Computed values

When gaseous BMe(OiPr)⁺ (singlet, cation of: isopropoxo(methyl)boron) is calculated with ωB97X-D3(BJ), the B Hirshfeld charge is 0.49 e, the Hirshfeld partial charge on the methyl (Me) ligand is 0.19 e and the Hirshfeld partial charge of the isopropoxo ligand is 0.32 e.

We ran r2SCAN+rVV10 on one Ne atom on free-standing monolayer h-BN with a ten-atom hole (two fused rings) whose 8 rim atoms each carry one H (the relaxed defect's two sides differ, and one is called the upper, in its physisorption well on the upper side) and found that its net spin magnetisation is 0.00 μ_B.

We ran ωB97X-D3(BJ) on gaseous MgBr⁺ (singlet, cation of: magnesium monobromide) and found that its zero-point vibrational energy is 0.029 eV and its harmonic wave number ν̃_harm is 468 cm^-1.

We ran r2SCAN+rVV10 on a surface O atom (bonded to H and 3 La; 0.2 Å below the adsorbate-free surface's top heavy atom) beside the adsorbed product of the step O-H* + MoO2Cl2 → O-MoO2Cl* + HCl on hydroxyl-covered hexagonal La2O3(0001) bearing 10.0 OH groups per square nanometer (θ = 0.83 nm⁻²) (remark: one of several forms of this termination; the surface is metastable, as it has a lower form; the product may have lower forms) and found that its r(O-H) is 0.96 Å, its distance from O to its nearest bonded La neighbour is 2.44 Å and its distance from O to its farthest bonded La neighbor is 3.09 Å.

We ran HSE06+D3(BJ)//r2SCAN+rVV10 on Ru_2 supported on α-cristobalite SiO2(101) at a surface NH2 coverage of 4.9 nm⁻² (no reaction with the surface) (remark: the same calculation in r2SCAN+rVV10 missed its lab check; the surface is metastable, as it has a lower form) and found that its energy of the heaped or upright form less the flat-lying form is 0.26 eV.

When a neutral Ta atom interacting with a second neutral Ta atom in vacuum (pair potential normalized to the Coulomb repulsion of the bare nuclei, lowest electronic state obtained) is calculated with scalar-relativistic r2SCAN (remark: not checked against measurements), the screening function at an interatomic distance of 0.4 Å is 0.0527, the screening function at an interatomic distance of 0.45 Å is 0.0413, the screening function at an interatomic distance of 0.5 Å is 0.0323, the screening function at an interatomic distance of 0.6 Å is 0.0197, the screening function at an interatomic distance of 0.7 Å is 0.0123 and the screening function at an interatomic distance of 0.8 Å is 0.00786.

We ran DFT-r2SCAN on Al-doped polar orthorhombic HfO2 (Pca2₁) with Al on 6.25% of cation sites and charge-compensating vacancies on 1.56% of O sites ((111) film, ε_xx = ε_yy = 0%, single SQS cell (Hf30Al2O63)) (remark: not checked against measurements) and found that its mean strain-clamped static permittivity, electronic plus ionic is 23.1, its clamped out-of-plane dielectric constant of the film (static) is 24.2, its mean high-frequency relative permittivity is 4.60, its long-axis (a) static dielectric constant, strain-clamped is 19.2, its low-frequency dielectric constant along [010], clamped cell is 24.2 and its polar-axis (c) static dielectric constant, strain-clamped is 26.0.

We ran harmonic transition-state theory on RPBE//rev-vdW-DF2 on the elementary step AlH(CH3)Cl* + * → AlH(CH3)* + Cl* on Al3Ta(110) with Al termination and found that its log10(k_1/s⁻¹), forward step, T = 200 °C is 9.0, its log10(k_1/s⁻¹), forward step, T = 300 °C is 9.7, its log10(k_1/s⁻¹), forward step, T = 400 °C is 10.2, its log10 k_b (s⁻¹ per site, unit coverages) at 300 °C is 12.4 and its log10 of the reaction probability per gas-surface collision at 300 °C is 0.0.